DFT results

At the OFR2 level, S substituting for O (site 1 of 3) in γ-Ti3O5 (1 in every 20 substituted) (remark: doubtful: it includes the strain energy of another functional's geometry) shows an energy of substitution of 4.05 eV.

According to MACE-MPA-0 (machine-learned potential), Al substituting for B (site 1 of 3) in orthorhombic NbVMo2B4 (Amm2) (1 in every 12 substituted) has an energy of substitution of 2.51 eV.

According to DFT-HSE06, Ga substituting for Al (next to 9 Al and 3 Cu) in trigonal CoCuAl4 (P3m1) (1 in every 16 substituted) (remark: doubtful) has an energy of substitution of 0.10 eV.

At the MACE-MPA-0 (machine-learned potential) level, Ga substituting for Si (site 3 of 4) in monoclinic ordered Sn0.5Ge0.5Si2N4 (Pm) (1 in every 8 substituted) shows an energy of substitution of 3.06 eV.

According to DFT-PBEsol, Ti substituting for Si in wurtzite-derived BeSiN2 (1 in every 8 substituted) has an energy of substitution of 0.71 eV.

According to DFT-PBEsol, Sn substituting for Ge (site 1 of 2) in tetragonal ordered Ge0.375Si0.625 (I-42m) (1 in every 24 substituted) has an energy of substitution of 0.44 eV.

At the r2SCAN+D3(BJ)-ATM level, Ge substituting for C in monoclinic ZnCN2 (C2) (1 in every 8 substituted) (remark: doubtful: it includes the strain energy of another functional's geometry) shows an energy of substitution of 3.32 eV.

At the DFT (LDA) level, Se substituting for Bi (site 3 of 4) in triclinic BiBr (P-1) (1 in every 16 substituted) (remark: doubtful: it includes the strain energy of another functional's geometry) shows an energy of substitution of 0.08 eV.